DFT results

optB88-vdW//rev-vdW-DF2 run on reaction W(C6H6)2(g) + 12 N2O(g) → W(s) + C6H6(g) + 6 CO2(g) + 3 H2(g) + 12 N2(g) (remark: this method missed its lab check, putting depositions too far uphill) finished: reaction energy from total electronic energies = -30.62 eV, reaction free energy ΔG(T = 200 °C, pi = 1 bar for each gas) = -37.80 eV, reaction free energy ΔG(T = 300 °C, pi = 1 bar for each gas) = -39.09 eV, reaction free energy ΔG(T = 400 °C, pi = 1 bar for each gas) = -40.40 eV
r2SCAN+rVV10//rev-vdW-DF2 run on reaction Co(iPr-amd)2(g) + 2/3 Si3H8(g) → CoSi2(s) + 2 HiPr-amd(g) + 5/3 H2(g), HiPr-amd: N,N'-diisopropylacetamidine, iPr-amd: N,N'-diisopropylacetamidinate (remark: this method missed its lab check, putting depositions too far uphill) finished: reaction energy from total electronic energies = -3.12 eV, reaction free energy ΔG(T = 200 °C, pi = 1 bar for each gas) = -4.20 eV, reaction free energy ΔG(T = 300 °C, pi = 1 bar for each gas) = -4.44 eV, reaction free energy ΔG(T = 400 °C, pi = 1 bar for each gas) = -4.69 eV